{"compound": "intermediate that forms as the HF2⁻ ion splits the Si–Ge bond of an aqueous SiH2(GeH3)-GeH3 cluster used to model SiGe", "system": "1 further explicit water, etchant at 1 mol/L, associative path; at this point: adduct", "method": "ωB97M-V/SMD//B3LYP-D4", "Wiberg bond order (WBO) of the silicon–germanium bond to the leaving group": 0.76, "q_IAO(central Si) [e]": 0.60, "IAO charge on the leaving Ge [e]": 0.00, "Wiberg bond order of the new Si–F bond": 0.30}
{"compound": "the transition state in the aqueous oxidation of the Si-Ge bond of SiH2(GeH3)-GeH3 (a cluster model of SiGe) by H2O2", "system": "1 further explicit water, etchant at 1 mol/L, one-step oxidation; at this point: Si-O forms, Ge-O forms, Si-Ge breaks and O-O breaks", "method": "ωB97M-V/SMD//B3LYP-D4", "Wiberg bond order (WBO) of the silicon–germanium bond to the leaving group": 0.96, "q_IAO(central Si) [e]": 0.39, "IAO charge on the leaving Ge [e]": 0.21, "bond order (Wiberg) of the nascent Si–O bond": 0.18}
{"compound": "first transition state in the aqueous oxidation of the Si-Ge bond of SiH2(OH)-GeH3 (a cluster model of SiGe) by peracetic acid with HF", "system": "3 further explicit waters, etchant at 1 mol/L, its parts already together, multistep oxidation; at this point: Si-F forms and 5 H transfers", "method": "ωB97M-V/SMD//B3LYP-D4", "Wiberg bond order (WBO) of the silicon–germanium bond to the leaving group": 0.93, "q_IAO(central Si) [e]": 0.95, "IAO charge on the leaving Ge [e]": 0.13, "bond order (Wiberg) of the nascent Si–F bond": 0.37}
{"compound": "transition state 1 of the Si(GeH3)(OH)2-GeH3 + OH⁻ reaction in water (Si–Ge scission, cluster model of SiGe)", "system": "4 further explicit waters, etchant at 1 mol/L, associative path; at this point: Si-O forms", "method": "ωB97M-V/SMD//B3LYP-D4", "Wiberg bond order (WBO) of the silicon–germanium bond to the leaving group": 0.85, "q_IAO(central Si) [e]": 1.19, "IAO charge on the leaving Ge [e]": 0.10, "bond order (Wiberg) of the nascent Si–O bond": 0.17}
{"compound": "first reaction intermediate formed when the OH⁻ ion cleaves the Si-Ge bond of Si(GeH3)(SiH3)(OH)-GeH3 (a model cluster for SiGe) in aqueous solution", "system": "3 further explicit waters, etchant at 1 mol/L, associative path; at this point: adduct", "method": "ωB97M-V/SMD//B3LYP-D4", "Wiberg bond order (WBO) of the silicon–germanium bond to the leaving group": 0.63, "q_IAO(central Si) [e]": 0.89, "IAO charge on the leaving Ge [e]": -0.06}
{"compound": "INT1 for H3PO4-aided hydrolysis of the Si–Ge bond in Si(OH)3–GeH3 (SiGe cluster model) in water", "system": "3 further explicit waters, etchant at 1 mol/L, associative path; at this point: adduct", "method": "ωB97M-V/SMD//B3LYP-D4", "Wiberg bond order (WBO) of the silicon–germanium bond to the leaving group": 0.89, "q_IAO(central Si) [e]": 1.52, "IAO charge on the leaving Ge [e]": 0.15}
{"compound": "first intermediate in the cleavage of the Si–Ge bond of the SiGe cluster model Si(GeH3)(OH)F-GeH3 by HF in aqueous solution", "system": "3 further explicit waters, etchant at 1 mol/L, associative path; at this point: adduct", "method": "ωB97M-V/SMD//B3LYP-D4", "Wiberg bond order (WBO) of the silicon–germanium bond to the leaving group": 0.90, "q_IAO(central Si) [e]": 1.25, "IAO charge on the leaving Ge [e]": 0.15}
{"compound": "intermediate in the aqueous oxidation of the Si-Ge bond of Si(GeH3)2(OH)-GeH3 (a cluster model of SiGe) by H2O2 with NH3", "system": "3 further explicit waters, etchant at 1 mol/L, its parts already together, multistep oxidation; at this point: adduct", "method": "ωB97M-V/SMD//B3LYP-D4", "Wiberg bond order (WBO) of the silicon–germanium bond to the leaving group": 0.86, "q_IAO(central Si) [e]": 0.87, "IAO charge on the leaving Ge [e]": 0.13}
{"compound": "first intermediate in the aqueous oxidation of the Si-Ge bond of Si(OH)3-Ge(GeH3)3 (a cluster model of SiGe) by peracetic acid", "system": "3 further explicit waters, etchant at 1 mol/L, multistep oxidation; at this point: adduct", "method": "ωB97M-V/SMD//B3LYP-D4", "Wiberg bond order (WBO) of the silicon–germanium bond to the leaving group": 0.75, "q_IAO(central Si) [e]": 1.61, "IAO charge on the leaving Ge [e]": -0.23}